Simulation summary

Crystal, Symmetry, System, Theory, Computed lowest direct bandgap [eV]
indium gallium aluminum nitride InGa₃Al₂N₆, "Cm, monoclinic", "under uniaxial strain of +2% in the [010] direction, other dimensions fixed", HSE06@PBE, 2.953